First-principles data

PBEsol+U gives Ti2SrBaO6 (Fm-3m) (at 7.5 GPa) a volume per atom of 12.0 Å3/atom.
PET-OMAD-S (machine-learned potential) predicts that NbTaP2 (P-6) has a volume per atom of 17.6 Å3/atom.